Computed values

| Compound | Case | Method | Remark | Result |
|---|---|---|---|---|
| an isolated pair of neutral Mg and Rb atoms | lowest electronic state found, relative to the separate atoms | scalar-relativistic MP2 | not checked against measurements | interaction potential at an internuclear distance of 0.7 Å 321.2 eV; interaction potential at an internuclear distance of 0.8 Å 202.1 eV; interaction potential at an internuclear distance of 0.9 Å 135.4 eV; interaction potential at an internuclear distance of 1 Å 94.77 eV; interaction potential at an internuclear distance of 1.1 Å 67.67 eV; interaction potential at an internuclear distance of 1.2 Å 48.53 eV |
| a vacancy of N in free-standing monolayer ZrNCl (β) | - | HSE06 | depends on the cell's size; not checked against measurements | formation energy of the neutral defect relative to gas-phase N2 3.24 eV |
| splitting of SiBr2CH3* into co-products CH3* and SiBr2* on the (110) face of molybdenum | - | RPBE//rev-vdW-DF2 | not checked against measurements | reaction energy E_rxn, non-interacting separate adsorbates -1.41 eV |
| bare NiAl(110) | Zn atom (in CH3Zn; bonded to C, and to 2 Ni and Al of the surface) of reacted ZnMe2 (split into CH3Zn (on Al and Ni) and CH3 (on Al and Ni)), coverage 1.08 per nm² | r2SCAN ΔSCF on r2SCAN+rVV10 geometries | not checked against measurements; other products may be lower | core-level Zn 2p3/2 binding-energy shift (relative to Zn bonded to 2 C in gaseous ZnMe2, after adding the adsorbate-free surface's work function) -2.57 eV; initial-state part of the Zn 2p3/2 shift (relative to Zn bonded to 2 C in gaseous ZnMe2, after adding the adsorbate-free surface's work function) 0.65 eV; final-state (screening) part of the Zn 2p3/2 shift (relative to Zn bonded to 2 C in gaseous ZnMe2, after adding the adsorbate-free surface's work function) -3.22 eV |
| amorphous In-Ga-O with In:Ga = 3:1 | Ga atom (bonded to 4 O; 2.90 Å from the defect) at an O vacancy holding one H (charge -1; as H on metal; the missing O was bonded to 1 In and 2 Ga; nearest metals Ga at 1.8 Å, In at 2.0 Å, Ga at 2.7 Å, Ga at 3.0 Å and Ga at 3.5 Å) | HSE06 on r2SCAN geometries | such values missed their lab check; a learned potential made the glass; it may ionize in a larger cell; metals trap two of the electrons, and in HSE06 such forms are almost never as stable as charge +1; the sign means little, as η is near 1 | ⁷¹Ga NMR quadrupolar coupling parameter C_Q -11.4 MHz |
| hydrogenated amorphous silicon carbide (SiC:H) with 42% H (modelled as Si40C44H60) | one H2O molecule, at one cell's lowest site, centred 2.94 Å from the nearest atom of the undisturbed glass, closest contact H to H 2.05 Å | rev-vdW-DF2 on r2SCAN+rVV10 geometries | not checked against measurements; the glass is a bond-switching model | solution energy (relative to the free gas, negative if bound) -0.47 eV |
| Mo((CH3)3CN)2(N(CH3)2)2 adsorbed on Si-terminated Mo5Si3(110) | - | optB88-vdW//rev-vdW-DF2 | the same calculation in rev-vdW-DF2 missed its lab check; some starts fell apart, so it may be short-lived | energy of adsorption (negative = exothermic) -2.44 eV; formation energy relative to Mo(s), CH4(g), NH3(g) and H2(g) 7.69 eV |
| aqueous In-N scission with OH⁻ as the etching species (In(OH)2(H2O)-NH2 cluster for InN) | 3 extra explicit H2O, [etchant] = 1 M, hydrolysis pathway | ωB97M-V/SMD//B3LYP-D4 | this method missed its lab check; includes the metal's uptake of water; the metal may hold too few waters | free energy of the pre-reaction complex with respect to the isolated reactants at 25 °C -24.2 kJ mol⁻¹; free energy change from the separate reactants to the In-N bond-breaking transition state at 25 °C 3.8 kJ mol⁻¹; Gibbs free energy of the product complex relative to the separated reactants at 25 °C 0.7 kJ mol⁻¹ |